Simulation summary

am-InGaZnO4, In atom (bonded to 6 O; 2.76 Å from the defect) at an O vacancy (charge 0; the missing O was bonded to 3 In and 1 Ga; nearest metals In at 1.5 Å, In at 2.1 Å, Ga at 2.5 Å, In at 2.8 Å and Ga at 3.5 Å) by HSE06 on r²SCAN geometries (remark: such values missed their lab check, which had only other elements; a learned potential made the glass) → quadrupole coupling constant C_Q of ¹¹⁵In 247 MHz